Formula  Space group  Theory  Net magnetic moment [μB/atom]
tetragonal Co<sub>3</sub>Ni<sub>2</sub>Ag  P4/mmm, No. 123  r2SCAN+rVV10  1.17